Computed values

glassy Ge20Si16Sb7Se57 (at.%) / r²SCAN (remark: a learned potential made the glass) / static dielectric constant: 12.376
glassy (TiO2)0.85(BaO)0.1(ZrO2)0.05 / r2SCAN+rVV10 (remark: a learned potential made the glass) / density d: 4.25 g/cm³
amorphous As38Si29Se33 / r2SCAN with HSE06's shift (remark: a learned potential made the glass; this method failed a lab check: Tauc gap, between like materials) / calculated Tauc bandgap E_g: 1.713 eV
glassy Ge38As7Se55 (at.%) / r2SCAN+rVV10 (remark: a learned potential made the glass) / harmonic heat capacity at 500 K: 0.320 J/(g K) / harmonic heat capacity at 600 K: 0.322 J/(g K)